Computed values

Within MACE-MPA-0 (machine-learned potential), Ti5Co6Ni [Immm] (+1.5% shear strain between [010] and [100]) is found to have an energy relative to the unstrained cell of 0.668 meV/atom and a shear stress of 1.124 GPa.
tetragonal AgBaPO<sub>4</sub> [P-42c] was studied in HSE06 hybrid DFT, where its calculated band gap equals 3.96 eV.